Calculated properties

Within PET-OMat-S (machine-learned potential), VW₂N₃ (space group R32) (biaxially strained by -1.2% in the (0001) plane) is found to have a volume per atom of 9.7 Å³/atom.